{"compound": "amorphous InGaZnO4", "system": "O atom (neighbours Ga at 1.96 Å (which has 4 O), Ga at 2.00 Å (4 O), Ga at 2.02 Å (5 O), In at 2.17 Å (5 O); 2.41 Å from the defect) at an O vacancy (charge +2; the missing O was bonded to 1 In, 2 Ga and 1 Zn; nearest metals In at 2.3 Å, Zn at 2.3 Å, Ga at 2.4 Å, Ga at 2.7 Å and Ga at 2.9 Å), broadening of 1 eV, energy axis shifted so the ZnO peak matches experiment", "method": "r²SCAN with half a core hole", "remark": "such values missed their lab check; a learned potential made the glass; includes a lasting rearrangement of the glass", "O K-edge absorption threshold (taken at a cross-section of 0.25 Mb) [eV]": 532.78, "O K-edge XAS centroid (528–548 eV) [eV]": 539.00, "position of the 1st of 3 absorption peaks at the O K edge [eV]": 535.2, "O K-edge absorption peak energy (2nd of 3 peaks) [eV]": 537.9, "energy position of peak 3 of 3 in the O K-edge absorption spectrum [eV]": 544.1}
{"compound": "amorphous mixed oxide of indium, gallium and zinc in the atomic proportions 1:1:4", "system": "O atom (neighbours Zn at 1.84 Å (which has 4 O), Zn at 1.97 Å (4 O), In at 2.05 Å (5 O)), pristine, quenched model 3, 1 eV broadening, energies calibrated against the measured ZnO peak", "method": "LAK with a full core hole on r²SCAN geometries", "remark": "such values missed their lab check; a learned potential made the glass", "O K-edge absorption threshold (taken at a cross-section of 0.25 Mb) [eV]": 531.25, "O K-edge XAS centroid (528–548 eV) [eV]": 538.55, "position of the 1st of 4 absorption peaks at the O K edge [eV]": 533.9, "O K-edge absorption peak energy (2nd of 4 peaks) [eV]": 536.2, "energy position of peak 3 of 4 in the O K-edge absorption spectrum [eV]": 538.7, "energy position of peak 4 of 4 in the O K-edge X-ray absorption near-edge structure [eV]": 544.9}
{"compound": "amorphous In-Ga-Zn oxide (In:Ga:Zn = 2:1:1)", "system": "O atom (neighbours In at 2.05 Å (which has 5 O), In at 2.14 Å (6 O), In at 2.20 Å (6 O)), defect-free, quenched sample 1, 1 eV broadening, energy scale calibrated to ZnO's measured peak", "method": "r²SCAN with half a core hole", "remark": "such values missed their lab check; a learned potential made the glass", "O K-edge absorption threshold (taken at a cross-section of 0.25 Mb) [eV]": 531.21, "O K-edge XAS centroid (528–548 eV) [eV]": 538.38, "position of the 1st of 3 absorption peaks at the O K edge [eV]": 533.3, "O K-edge absorption peak energy (2nd of 3 peaks) [eV]": 536.9, "energy position of peak 3 of 3 in the O K-edge absorption spectrum [eV]": 540.1}
{"compound": "amorphous mixed oxide of indium, gallium and zinc in the atomic proportions 1:3:2", "system": "O atom (neighbours Ga at 1.82 Å (which has 4 O), Ga at 1.83 Å (4 O), Zn at 2.06 Å (4 O); 3.9 Å from the defect) at an O vacancy (charge 0; the missing O was bonded to 1 In, 1 Ga and 1 Zn; nearest metals Zn at 1.7 Å, In at 2.0 Å, Ga at 2.6 Å, Zn at 3.2 Å and Ga at 3.6 Å), broadening of 1 eV, energy axis shifted so the ZnO peak matches experiment", "method": "r²SCAN with half a core hole", "remark": "such values missed their lab check; a learned potential made the glass", "O K-edge absorption threshold (taken at a cross-section of 0.25 Mb) [eV]": 532.70, "O K-edge XAS centroid (528–548 eV) [eV]": 539.12, "position of the 1st of 3 absorption peaks at the O K edge [eV]": 534.7, "O K-edge absorption peak energy (2nd of 3 peaks) [eV]": 537.6, "energy position of peak 3 of 3 in the O K-edge absorption spectrum [eV]": 541.0}
{"compound": "amorphous mixed oxide of indium, gallium and zinc in the atomic proportions 1:2:1", "system": "O atom (neighbours Ga at 1.84 Å (which has 4 O), Ga at 1.89 Å (4 O), In at 2.17 Å (5 O); 2.66 Å from the defect) at an O vacancy (charge 0; the missing O was bonded to 3 Ga; nearest metals Ga at 1.6 Å, Ga at 1.6 Å, Ga at 2.4 Å, Ga at 3.2 Å and Zn at 3.4 Å), broadening of 1 eV, energy axis shifted so the ZnO peak matches experiment", "method": "r²SCAN with a full core hole", "remark": "such values missed their lab check; a learned potential made the glass", "O K-edge absorption threshold (taken at a cross-section of 0.25 Mb) [eV]": 532.18, "O K-edge XAS centroid (528–548 eV) [eV]": 538.59, "position of the 1st of 5 absorption peaks at the O K edge [eV]": 533.4, "O K-edge absorption peak energy (2nd of 5 peaks) [eV]": 535.7, "energy position of peak 3 of 5 in the O K-edge absorption spectrum [eV]": 537.3, "energy position of peak 4 of 5 in the O K-edge X-ray absorption near-edge structure [eV]": 540.4}
{"compound": "amorphous Ga2O3", "system": "O atom (neighbours Ga at 1.84 Å (which has 4 O), Ga at 1.86 Å (4 O), Ga at 1.91 Å (5 O)), pristine, quenched model 1, 1 eV broadening, energies calibrated against the measured ZnO peak", "method": "r²SCAN with half a core hole", "remark": "such values missed their lab check; a learned potential made the glass", "O K-edge absorption threshold (taken at a cross-section of 0.25 Mb) [eV]": 533.03, "O K-edge XAS centroid (528–548 eV) [eV]": 539.46, "position of the only O K-edge absorption peak [eV]": 539.6}
{"compound": "amorphous indium zinc oxide with an atomic In:Zn ratio of 1:3", "system": "O atom (neighbours Zn at 1.98 Å (which has 4 O), In at 2.10 Å (5 O), In at 2.13 Å (5 O), In at 2.40 Å (6 O)), pristine, quenched model 1, 1 eV broadening, energies calibrated against the measured ZnO peak", "method": "r²SCAN with half a core hole", "remark": "such values missed their lab check; a learned potential made the glass", "O K-edge absorption threshold (taken at a cross-section of 0.25 Mb) [eV]": 531.48, "O K-edge XAS centroid (528–548 eV) [eV]": 538.38, "position of the 1st of 2 absorption peaks at the O K edge [eV]": 533.6, "O K-edge absorption peak energy (2nd of 2 peaks) [eV]": 536.5}
{"compound": "amorphous mixed oxide of indium, gallium and zinc in the atomic proportions 4:1:1", "system": "O atom (neighbours Ga at 1.90 Å (which has 5 O), In at 2.12 Å (6 O), In at 2.22 Å (6 O), Zn at 2.27 Å (5 O)), defect-free quenched model 4 in its rearranged, lower-energy state, convolved with a 1 eV broadening function, energy axis calibrated on the observed ZnO peak", "method": "r²SCAN with half a core hole", "remark": "such values missed their lab check; a learned potential made the glass", "O K-edge absorption threshold (taken at a cross-section of 0.25 Mb) [eV]": 531.83, "O K-edge XAS centroid (528–548 eV) [eV]": 538.53, "position of the 1st of 2 absorption peaks at the O K edge [eV]": 534.5, "O K-edge absorption peak energy (2nd of 2 peaks) [eV]": 539.5}